Simulation summary

Within DFT-r2SCAN, scandium orthovanadate (ScVO₄) [P2/c, #13] (pressure: 6 GPa) is found to have a unit-cell edge length a of 4.720 angstrom, a b of 5.130 angstrom, a cell length c of 4.923 angstrom, a ρ of 4.493 g/cm³, an avg. NN distance rNN of 1.819 angstrom and a shortest O nearest-neighbour distance of 1.702 angstrom. As measured, ScVO4 (I41/amd) at ambient pressure has a density of 3600 kg/m³.
Within PET-OMat-S (machine-learned potential), C5 Si1 Ti4 W2 [P3m1, #156] (remark: doubtful: the cell is unstable against strain in DFT) is found to have a Voigt–Reuss–Hill shear modulus of 66.12 GPa, a VRH Young's modulus of 180.5 GPa, a single-crystal elastic constant C11 of 389.1 GPa, a single-crystal elastic constant C12 of 121.5 GPa, a single-crystal elastic constant C13 of 122.1 GPa and a single-crystal elastic constant C33 of 508.9 GPa.